Computed values

Q: What does r2SCAN and r2SCAN+rVV10 give for BaP (P-62m) (remark: signs depend on the cell's orientation)?
A: The electro-optical coefficient r11 is -0.27 pm/V.

Q: What does DFT (r2SCAN) give for YScGe2O7 (C2) (remark: signs depend on the cell's orientation)?
A: The electro-optical coefficient r43 is -1.49 pm/V, the electro-optical coefficient r32 is -1.34 pm/V, the electro-optical coefficient r61 is 1.25 pm/V, the electro-optical coefficient r52 is 0.71 pm/V, the electro-optical coefficient r22 is -0.66 pm/V and the electro-optical coefficient r63 is 0.65 pm/V.